Task: estimate the GGA-PBE result for the (0 1 0) surface plane of ordered NbAs$_{0.5}$P$_{0.5}$ (space group Imm2) (film thickness 8.6 Å).
Answer: surface energy σ 2.47 J/m²

Q: What does GGA-PBE give for the (0 0 1) surface plane of rock-salt YO (film thickness 12.1 Å)?
A: The surface energy σ is 0.80 J/m².

Q: What does MACE-MPA-0 (machine-learned potential) give for the (11$\bar{2}$0) surface plane of Zn$_{5}$S$_{2}$Se$_{2}$Te (space group R3m) (film thickness 6.0 Å)?
A: The surface energy σ is 0.27 J/m².

Task: estimate the TPSS result for the (110) surface of zinc-blende GaSb (space group F-43m) (17.6 Å film) (remark: doubtful: it includes the strain energy of another functional's geometry).
Answer: surface energy σ 0.45 J/m²